DFT results

Crystal	Symmetry	Functional	Remark	Energy of formation [eV per atom]
monoclinic Zr4C2O	No. 12	SevenNet-l3i5 (machine-learned potential)	-	-1.28
tetragonal Au2Ag	No. 139	GGA-PBEsol	-	-0.04
Zr4C3P	R-3m	r²SCAN	-	-1.17
Sr2O5I	C2	MS0	doubtful: it includes the strain energy of another functional's geometry	-1.88
tetragonal La2PdO2	No. 139	r²SCAN+D3(BJ)-ATM	-	-2.67
tetragonal TiNb2Ru3	No. 123	r²SCAN+SOC	doubtful: it includes the strain energy of another functional's geometry	-0.44
orthorhombic BaCa2Ni3Sn3Ge6	No. 42	GGA-PBEsol	-	-0.45
D024 TiPt3	P63/mmc	optB88-vdW	doubtful: it includes the strain energy of another functional's geometry	-0.86
monoclinic Mg2CdO3	No. 10	GGA-PBEsol	-	-2.15
hexagonal FePt2	No. 194	r²SCAN	-	-0.24
cubic Cs2TlMnCl6	No. 225	LDA	doubtful: it includes the strain energy of another functional's geometry	-1.67
TiRu3P2	Pmc21	PET-MAD-S 1.6 (machine-learned potential)	-	-0.83